Computed values

| Formula | Symmetry | Case | Theory | Remark | Work function φ [eV] |
|---|---|---|---|---|---|
| HfCoSi | Pnma | (010) surface, 5.7 Å film | DFT-PBEsol | - | 4.42 |
| Cr₈Ru₅ | R3̄m | (101̄1) slab, 11.8 Å film | DFT-PBEsol | - | 4.54 |
| RuAl2 | Fddd | (001) surface, 8.8 Å film | DFT-HSE06 | doubtful | 4.48 |
| YAuCuIn | - | (110) film, about 10 Å thick | DFT-HSE06 | - | 3.76 |